{"formula": "AlB2N2P", "sg": "P3m1, #156", "case": "-2% (0001) biaxial strain", "xc": "r2SCAN", "strain along the (0001) plane normal [%]": 0.628}
{"formula": "Sc3AlN4", "sg": "Imm2", "xc": "PBEsol", "calculated density [g/cc]": 3.663, "average nearest-neighbor distance [Å]": 2.043, "a [Å]": 3.566, "lattice constant b [Å]": 8.800, "unit cell dimension c [Å]": 6.294, "average distance from Al to its 4 nearest neighbors [Å]": 2.053}
{"formula": "hcp Cd", "case": "at 1 gigapascals", "xc": "PBEsol", "volume strain εV [%]": -1.533}
{"formula": "InAl2P2As", "sg": "I-4m2, #119", "case": "at the lattice parameters of InAl2P2Sb", "xc": "mBJ", "CBM effective mass [m₀]": 0.15}
{"formula": "Mg3PbS4", "sg": "Pm-3m", "xc": "LDA", "cell volume per atom [Å^3/atom]": 19.6}
{"formula": "BeTe", "sg": "F-43m", "xc": "PBEsol", "κl,avg (300 K) [W m⁻¹ K⁻¹]": 86.00, "mean κ_lat of the monoisotopic crystal at T = 300 K [W m⁻¹ K⁻¹]": 177.7}
{"formula": "TiRuIrAl", "sg": "F-43m, #216", "xc": "PBEsol", "formation energy [eV/atom]": -0.98}
{"formula": "Ti2MoCN2", "sg": "I4mm", "xc": "r2SCAN+SOC", "remark": "doubtful: it includes the strain energy of another functional's geometry", "formation energy [eV/atom]": -1.14}
{"formula": "B19 MoIr", "sg": "Pmma, #51", "xc": "PET-OMAD-S (machine-learned potential)", "G_Hill [GPa]": 159.8, "E_Hill [GPa]": 408.3, "νH": 0.278, "longitudinal acoustic velocity (polycrystalline average) [km s⁻¹]": 5.615, "vt (polycrystal) [km s⁻¹]": 3.114, "Debye temperature derived from elastic moduli [K]": 423.3}
{"formula": "chalcopyrite CuGaTe2", "xc": "PBEsol", "cell volume per atom [Å^3/atom]": 26.8}
{"formula": "Mo", "sg": "Im-3m, #229", "xc": "r2SCAN", "dimensionless electron–phonon coupling λel-ph": 0.421, "conduction-electron mean free path at 300 K [nm]": 13.24, "measured": "electron–phonon coupling constant = 0.41 (bcc, by McMillan's formula, Coulomb pseudopotential taken as 0.13)"}
{"formula": "Al3As2Sb", "sg": "I-4m2, #119", "xc": "PBEsol", "calculated direct band gap [eV]": 1.104}